First-principles data

HSE06 run on trigonal B₃AlP₂Sb₂ [P3m1, #156] finished: calculated energy band gap = 0.00 eV
r2SCAN run on tetragonal Si₇C [I-42m, #121], at 5 GPa finished: calculated energy band gap = 0.53 eV
PBEsol run on TaNbCuAl3 [R3m], +2% uniaxial strain along [1-100] finished: calculated energy band gap = 0.00 eV
HSE06+D3 run on orthorhombic ordered BiSBr₀.₅I₀.₅ [Pmm2, #25], on the lattice of Lu2S2BrI finished: calculated energy band gap = 2.20 eV
HSE06 run on IrSn [Pnma], on the lattice of IrGe finished: calculated energy band gap = 0.00 eV
TM run on orthorhombic ordered YSc₀.₅In₀.₅N₂ [Cmmm, #65], +2.4% biaxial strain in the (001) plane, other dimensions held finished: calculated energy band gap = 0.80 eV
HSE06 run on double perovskite Cs₂AgScBr₆ finished: calculated energy band gap = 4.14 eV
HSE06 run on hexagonal NaAlAsH [P6₃mc, #186] finished: calculated energy band gap = 2.83 eV
r2SCAN+D4 run on Zn3Hg3SeTe5 [Pmm2] finished: calculated energy band gap = 0.36 eV
HSE06 run on orthorhombic La₂Al₂O₂Se₃S [Pmc2₁, #26], on the lattice of La2Ga2O2Se3S finished: calculated energy band gap = 2.54 eV
HSE06 run on cubic vanadium germanide VGe [P2₁3, #198], on the lattice of TaGe finished: calculated energy band gap = 0.00 eV
HSE06 run on tetragonal intermetallic Au₄Li [I4/mmm, #139], on the lattice of Au4Cu finished: calculated energy band gap = 0.00 eV
M06-SX run on orthorhombic MgSe (magnesium selenide) [Pmmn, #59] finished: calculated energy band gap = 3.77 eV [measured: MgSe (zinc blende, F-43m): band gap = 4.05 eV (300 K)]
HSE06+D3(BJ) run on GaAlTeS [P3m1] finished: calculated energy band gap = 1.43 eV
PBEsol run on CsTlCu2Cl4 [I222] finished: calculated energy band gap = 2.78 eV
HSE06 run on Lu2Zr2Ag [I4/mmm] finished: calculated energy band gap = 0.00 eV